- rutile-type tungsten(IV) oxide: DFT-PBE volumetric mass density 10.57 g/cm³, avg. NN distance rNN 1.986 Å, lattice parameter a 5.008 Å, cell length c 2.705 Å, mean bond length between the W site and its 2 nearest neighbours 1.986 Å [experimental value: WO2 (monoclinic, P21/c): density = 10.8 g/cm³ (298 K)]
- BaSnO2 [Pma2]: rev-vdW-DF2 (remark: without LO-TO splitting) top zone-centre optical mode 480 1/cm
- zinc-blende ZnSe: PBE0 calculated direct band gap 2.667 eV [experimental value: band gap = 2.7 eV (zincblende, 298 K)]
- Ge3N4 [P31c], -2% biaxial strain in the (0001) plane: DFT-PBEsol E_strained − E_unstrained 11.01 meV per atom, average in-plane stress (tensile positive) -7.059 GPa
- TiNbN2 [P4/mmm]: DFT-PBEsol formation energy from the elements -1.58 eV per atom
- CdHgS2 [P3m1], -3.6% biaxial strain in the (10-10) plane: DFT-PBEsol cell length c 6.507 Å, volumetric mass density 6.423 g/cm³, avg. NN distance rNN 2.510 Å, minimum first-shell distance around S 2.505 Å, distance from S to its farthest first-shell neighbor 2.534 Å, out-of-plane strain normal to (10-10) 4.209 %
- face-centered cubic platinum: DFT-PBE B0 250 GPa [experimental value: bulk modulus = 278 GPa (compressibility)]
- CdZnO2 [P3m1]: BLYP B0 96 GPa